{"compound": "P vacancy near the Al2O3/In-terminated InP(001) interface", "system": "1.9 Å into the InP from interface 2, the lower cation-terminated (001) face of InP against Al2O3, at a site bonded to 4 In", "method": "DFT-HSE06", "remark": "one site in one model; one charge is only metastable; includes a wider rearrangement of the stack; this method missed its lab check", "trap energy ET − EV for the 0/-1 transition, with respect to the InP valence band [eV]": 1.89, "conduction band minimum of InP minus the (0/-1) charge transition level [eV]": -0.57, "(0/-1) charge transition level above the a-Al2O3 VBM [eV]": 3.19, "trap level (0/-1) below EC of a-Al2O3 [eV]": 2.25, "trap energy ET − EV for the 0/-3 transition, with respect to the InP valence band [eV]": 1.82, "conduction band minimum of InP minus the (0/-3) charge transition level [eV]": -0.50}